First-principles data

## VNaSe2 (R-3m)
r2SCAN results
arithmetic mean of the phonon frequencies: 152 cm-1
Debye temperature from the mean phonon frequency: 291 K
width of the largest phonon bandgap: 0 cm-1
zero-point energy: 28.3 meV atom⁻¹
constant-volume specific heat capacity at 298 K: 0.410 kJ/(kg K)

## V2O3F (Imma), at 600 K
r2SCAN+U results
median group speed of heat-carrying modes in the direction of best heat conduction: 3.6 km s⁻¹
median phonon scattering time for heat-carrying modes in the direction of best heat conduction: 2.5 ps

## V3LaO9 (C2221)
r2SCAN results
remark: signs depend on the cell's orientation
piezoelectric matrix element e14 (stress-charge form): -0.08 C m⁻²
piezoelectric matrix element e25 (stress-charge form): -0.05 C m⁻²
piezoelectric matrix element e36 (stress-charge form): 0.08 C m⁻²

## Cs3V2Cl9 (P63/mmc)
r2SCAN+U+rVV10 and HSE06 results
centre of the most intense infrared absorption band: 341 cm-1
integrated intensity of the strongest infrared absorption band: 1078 km/mol
total infrared intensity: 2036 km/mol
max. polar LO freq.: 374 cm-1